DFT results

| Formula | Space group | Functional | Remark | Excess enthalpy over a mechanical mixture of R-3m LiAuH2 and R-3m LiAuF2 [meV/atom] |
|---|---|---|---|---|
| Li3Au3H4F2 | Cm | RPA@r²SCAN | doubtful: the cell and its end members may not have kept one structure | -61.50 |